Compound & Symmetry & Method & Result \\
\hline
mercury cadmium sulfide Hg2CdS3 & Cmc21, No. 36 & GW (G0W0 from r2SCAN) & theoretical direct band gap 0.93 eV; quasiparticle residue at the top of the valence band 0.70; quasi-particle pole strength at the conduction band bottom 0.73; theoretical band-gap energy (incl. SOC) 0.89 eV; theoretical lowest direct energy gap with spin–orbit effects 0.89 eV \\
Cs3TiCl6 & C2/c & r2SCAN+U+rVV10 & theoretical direct band gap 1.83 eV \\
CoO6TeZn2 & C2/c, No. 15 & hybrid DFT (HSE06) & theoretical direct band gap 2.31 eV; theoretical band-gap energy (incl. SOC) 2.31 eV \\
C13H14N2O2 & P-1, No. 2 & hybrid DFT (HSE06) & theoretical direct band gap 2.52 eV; theoretical band-gap energy (incl. SOC) 2.52 eV \\
Zn4V2O9 & P-3c1 & hybrid DFT (HSE06) & theoretical direct band gap 2.84 eV; theoretical band-gap energy (incl. SOC) 2.83 eV \\
YbBr2 & Pbca & hybrid DFT (HSE06) & theoretical direct band gap 3.31 eV; theoretical band-gap energy (incl. SOC) 2.69 eV; theoretical lowest direct energy gap with spin–orbit effects 2.69 eV \\
Cs2NpBr6 & Fm-3m & r2SCAN+rVV10 & theoretical direct band gap 1.73 eV \\
PbNiCr2O8 & P-3m1 & hybrid DFT (HSE06) & theoretical direct band gap 3.64 eV; theoretical band-gap energy (incl. SOC) 3.37 eV \\
sodium silver zinc chloride NaAgZn2Cl6 & C2/c, No. 15 & r2SCAN+rVV10 & theoretical direct band gap 3.18 eV \\
RbCrSn2Cl8 & P-1 & hybrid DFT (HSE06) & theoretical direct band gap 3.00 eV; theoretical band-gap energy (incl. SOC) 2.90 eV \\
rubidium strontium plutonium oxide Rb2SrPu2O7 & Aem2, No. 39 & r2SCAN+U & theoretical direct band gap 1.57 eV; theoretical band-gap energy (incl. SOC) 1.34 eV \\
RaAl2O4 & P6322 & DFT (r2SCAN) & theoretical direct band gap 4.45 eV; theoretical band-gap energy (incl. SOC) 4.31 eV \\